Computed values

Crystal  Space group  Functional  Calculated energy gap [eV]
Sn3Te2I2  #12  HSE06  0.96
Tl3Re2OCl10  #139  r²SCAN+rVV10  0.21
MnCrTeO6  C2/c  HSE06  1.41
cation-ordered rock salt Li3NbO4  -  HSE06  5.51
BiCoS2  #166  HSE06  0.00
NaZn2(SO3)2(OH)·H2O  #2  HSE06  6.22
AgSn2Sb2  #12  r²SCAN+rVV10  0.00
Sr2Pd4GeP3  #115  r2SCAN  0.00
Ra2PbO4  #139  r2SCAN  1.55
Y2Ga2Se  #166  r2SCAN  0.00
Ba6N3H2Cl  #164  HSE06  1.94
Cu3Mn(SeO3)4  #2  HSE06  1.89
Pd3Au4Zn2  #71  HSE06  0.00
Y6TaO12  #148  HSE06  1.70
C24H31BN9Tl  R3m  r²SCAN+rVV10  4.40
Ca3PuN4  #13  HSE06  1.77